SnHf<sub>2</sub> in I4/mcm, (112) face by DFT (r2SCAN) => surface energy 1.5 J/m²
AuBe5-type Ni<sub>5</sub>Zr in F-43m, (311) face by DFT (r2SCAN) => surface energy 2.4 J/m²
rhombohedral AlBiO<sub>3</sub>, (10-14) face by r²SCAN+rVV10 => surface energy 1.5 J/m²
Ga3CuPr2 (11-21) in P6/mmm by DFT (r2SCAN) => surface energy 1.1 J/m²
VNiTe<sub>2</sub> in P-3m1, (0001) face by DFT (r2SCAN) => surface energy 0.3 J/m²
RuLa<sub>5</sub>Te<sub>4</sub> in I4/m, (001) face by DFT (r2SCAN) => surface energy 0.5 J/m²
Mn3Co4Al in I4/mmm, (105) surface by DFT (r2SCAN) => surface energy 2.5 J/m²
GaCu<sub>2</sub>S<sub>3</sub> in Cc, (13-3) face by DFT (r2SCAN) => surface energy 0.6 J/m²
PaB<sub>4</sub> in P4/mbm, (201) face by r²SCAN+rVV10 => surface energy 2.5 J/m²
TaSc<sub>3</sub>N<sub>4</sub> in Cmmm, (201) face by r²SCAN+rVV10 => surface energy 1.8 J/m²
Sn<sub>7</sub>PbBe<sub>8</sub>As<sub>12</sub>P<sub>4</sub> in P1, (01-2) face by DFT (r2SCAN) => surface energy 0.9 J/m²
Ni2Ga3 in P-3m1, (10-10) surface, no spin by DFT (r2SCAN) => surface energy 1.6 J/m²
Ga<sub>4</sub>Ti<sub>2</sub>Zr in I4/mmm, (101) face by DFT (r2SCAN) => surface energy 1.5 J/m²
FePdSb6 in C2/m, (010) surface, no spin by DFT (r2SCAN) => surface energy 0.8 J/m²
ZnYAsO in P4/nmm, (102) face by r²SCAN+rVV10 => surface energy 0.9 J/m²
HgAg<sub>2</sub>SiTe<sub>4</sub> in I-42m, (101) face by r²SCAN+rVV10 => surface energy 0.4 J/m²
Ba8Ca7HgMo8F56 in P1, (02-1) surface by r²SCAN+U (remark: perhaps lowered by a distortion) => surface energy 0.5 J/m²
IrNi<sub>3</sub>La<sub>4</sub> in Pmm2, (111) face, ISPIN = 1 by DFT (LDA) => surface energy 1.1 J/m²
ZrMnO<sub>3</sub> in R3c, (11-26) face by r²SCAN+U => surface energy 1.5 J/m²
MnHg<sub>3</sub>Ag<sub>8</sub>Ge<sub>4</sub>O<sub>16</sub> in Imm2, (101) face by DFT (r2SCAN) => surface energy 0.5 J/m²
Zn<sub>16</sub>Cu<sub>7</sub>Zr<sub>6</sub> in Fm-3m, (210) face by DFT (r2SCAN) => surface energy 1.8 J/m²
ordered Mg<sub>1.5</sub>Zn<sub>0.5</sub>Au<sub>3</sub> in P2<sub>1</sub>/m, (31-1) face by DFT (r2SCAN) => surface energy 0.9 J/m²
Al<sub>2</sub>ScB<sub>6</sub> in P6/mmm, (10-11) face by r²SCAN+rVV10 => surface energy 2.1 J/m²
Sn<sub>4</sub>Cu<sub>3</sub> in C2/m, (100) face by DFT (r2SCAN) => surface energy 0.4 J/m²
AlScY in Cmcm, (041) face by r²SCAN+rVV10 => surface energy 1.5 J/m²
LiAgGa2Te4 in I-4, (101) surface by r²SCAN+rVV10 => surface energy 0.4 J/m²
Cu<sub>2</sub>Ni<sub>15</sub>Y<sub>2</sub> in R-3m, (01-15) face by DFT (r2SCAN) => surface energy 2.2 J/m²
YB<sub>12</sub> in Fm-3m, (211) face by r²SCAN+rVV10 => surface energy 3.2 J/m²
NiSO4 in Cmcm, (221) surface by r²SCAN+U+rVV10 => surface energy 1.1 J/m²
Nb<sub>2</sub>SeF<sub>14</sub> in P2<sub>1</sub>/c, (100) face by r²SCAN+rVV10 => surface energy 0.1 J/m²
Pd7InGe2 in I4/mmm, (001) surface by DFT (r2SCAN) => surface energy 1.4 J/m²
SnHf<sub>3</sub>C in Cmcm, (011) face by DFT (r2SCAN) => surface energy 1.8 J/m²